r²SCAN gives Hf(Si) in beta-N4Si3 a dNN(Hf–N) at q = 0 of 1.98 Å, a displacement of Hf from the lattice site in charge state 0 of 0.15 Å, a dNN(Hf–N) at q = -1 of 2.00 Å, a displacement of Hf from the lattice site in charge state -1 of 0.31 Å, a dNN(Hf–N) at q = -2 of 2.00 Å and a displacement of Hf from the lattice site in charge state -2 of 0.32 Å. DD-RSH-CAM predicts that Hf(Al) in ordered In0.125Al0.875N (Cm) (an ordered alloy, on the 4b site with 4 N neighbours at a mean 1.89 Å) has a dNN(Hf–N) at q = +1 of 2.01 Å, a displacement of Hf from the lattice site in charge state +1 of 0.04 Å, a dNN(Hf–N) at q = 0 of 2.03 Å and a displacement of Hf from the lattice site in charge state 0 of 0.13 Å. DD-RSH-CAM gives Hf(Ta) in orthorhombic N5Ta3 (on the 4c site with 6 N neighbours at a mean 2.08 Å) a dNN(Hf–N) at q = +3 of 2.09 Å, a displacement of Hf from the lattice site in charge state +3 of 0.16 Å, a dNN(Hf–N) at q = -1 of 2.12 Å and a displacement of Hf from the lattice site in charge state -1 of 0.01 Å. r²SCAN gives Hf on Al's site in wurtzite AlN (P63mc) (remark: this charge state isn't settled) a dNN(Hf–N) at q = 0 of 2.03 Å and a displacement of Hf from the lattice site in charge state 0 of 0.21 Å. HSE gives Hf on Y's site in YAl3N4 (Cm) (an ordered alloy) a dNN(Hf–N) at q = +1 of 1.99 Å and a displacement of Hf from the lattice site in charge state +1 of 0.01 Å.